Calculated properties

At the LAK on r2SCAN geometries level, an O atom (bonded to 1 In, 1 Ga and 1 Zn; 3.65 Å from the defect) at an O vacancy (charge +2; the missing O was bonded to 2 Ga and 1 Zn; nearest metals Zn at 2.8 Å, Ga at 3.0 Å, Ga at 3.1 Å, Ga at 3.1 Å and Zn at 3.1 Å) in low-density a-InGaZnO4 model with ρ = 5.24 g·cm⁻³ (remark: such values missed their lab check; a learned potential made the glass; includes a lasting rearrangement of the glass) shows a ¹⁷O quadrupolar coupling constant C_Q of 5.91 MHz.